Calculated properties

[RPBE//rev-vdW-DF2] O abstraction from adsorbed cyclo[CH(O)CHCHCHCH] by the Rh(100) surface to form Cp(ads) and O(ads): E_a from the adsorbed reactant = 0.75 eV
[r²SCAN] C on Ga's site with added H near the interface of SiO2 on the polar faces of GaN, at a depth of 3.7 Å in GaN, measured from interface 1 between its Ga face (0001) and SiO2 (remark: one site in one model; the passivant doesn't stay bonded at the defect; the same calculation in HSE06 missed its lab check): ε(+2/0) − E_VBM, GaN = 1.27 eV
[r²SCAN] magnesium substituting for aluminum at the Σ5 (310)[001] symmetric tilt grain boundary in θ-CuAl2, Al substitutional site, 1.6 Å off the boundary plane, 1 solute/0.91 nm² (remark: not checked against measurements): energy change on moving the solute from a substitutional site in bulk CuAl2 to the segregation site = -0.11 eV
[LAK on r2SCAN geometries] amorphous GaZnO_x (Ga/Zn = 1/1), Ga atom (bonded to 4 O; 2.66 Å from the defect) at interstitial H (charge +1; as a hydroxyl; nearest metals Ga at 2.3 Å, Zn at 2.4 Å, Zn at 2.5 Å, Ga at 2.7 Å and Ga at 2.8 Å) (remark: such values missed their lab check; a learned potential made the glass): C_Q (e²qQ/h) of ⁷¹Ga = -13.2 MHz
[r²SCAN] Tl-doped 4H-SiC (P6₃mc, 1.3×10²¹ cm⁻³, 2.78% of C sites substituted), uncharged dopants in a regular array, each on a hexagonal site next to 4 silicon atoms, r2SCAN lattice as before doping, 3m symmetry at the dopant, SOC ignored (remark: not checked against measurements; another form is close in energy, and other methods may prefer it): theoretical center energy of the second-lowest majority-spin in-gap band relative to E_v = 1.48 eV, theoretical lowest energy of the second-lowest majority-spin impurity band in the forbidden gap, measured from the valence-band maximum = 1.25 eV, theoretical second-lowest majority-spin in-gap impurity band, top above E_VBM = 2.18 eV, filling of the second-lowest spin-majority impurity band within the gap = 97 %, fraction of the second-lowest majority-spin impurity band in the gap localized on Tl = 30 %, fraction of the second-lowest majority-spin in-gap impurity band localized on the neighbors of Tl = 25 %
[RPBE] SiO2 on fully strained Si0.5Ge0.5(001) (a_∥ = a_Si), Si dangling bond (backed by two Si and one Ge, a model of the Pb1 centre) near the interface, 1.0 Å into the Si0.5Ge0.5 from interface 1, total charge 0, reaction: Si• + HF → Si-F + H (remark: one path at one site in one model; not checked against measurements): asymptotic reaction energy (separated reactants to separated products) = 0.89 eV
[LAK on r2SCAN geometries] amorphous In-Zn oxide (In:Zn = 2:1), O atom (bonded to 4 In; 3.49 Å from the defect) at interstitial H (charge -1; as a hydroxyl; nearest metals Zn at 2.4 Å, In at 2.6 Å, In at 2.7 Å, Zn at 2.8 Å and In at 2.9 Å) (remark: such values missed their lab check; a learned potential made the glass; it may ionize in a larger cell; metals trap two of the electrons, and in HSE06 such forms are almost never as stable as charge +1; includes a lasting rearrangement of the glass): electric quadrupole coupling constant C_Q of the O-17 nucleus = -2.39 MHz
[LAK on r2SCAN geometries] Zn2SnO4 (P4122) with 12.5% of the Sn sites occupied by Mo (1.5×10²¹ cm⁻³), neutral dopants in a periodic supercell, undoped r2SCAN lattice parameters, without SOC (remark: not checked against measurements): proportion of the CBM wavefunction residing on Mo = 1.7 %, E_c(minority spin) − E_c(majority spin) = 0.021 eV